- ZrCu4Ag(110) surface (F-43m): GGA-PBEsol vacuum work function 4.55 eV
- CsK3 (P63/mmc), (21-31) surface: r2SCAN+rVV10 vacuum work function 2.15 eV
- TiNb7(100) surface (I4/mmm): r²SCAN vacuum work function 4.59 eV
- L10 VPt(201) surface: r²SCAN vacuum work function 4.50 eV
- ZrPd5Si(001) surface (P4/mmm): r²SCAN vacuum work function 5.15 eV
- ZrGaGe(131) surface (Cmcm): r²SCAN vacuum work function 3.92 eV
- Co2ZnSi (Fm-3m), (331) surface, no spin: GGA-PBEsol vacuum work function 4.77 eV
- RhBiSb(010) surface (P2_1/c): r²SCAN vacuum work function 4.51 eV